DFT results

Within r2SCAN, Al2 Ga1 P3 [Imm2] (+3% biaxial strain parallel to (001)) is found to have an E_strained − E_unstrained of 15.47 meV per atom and a direction-averaged in-plane stress σip (positive for tension) of 3.941 GPa.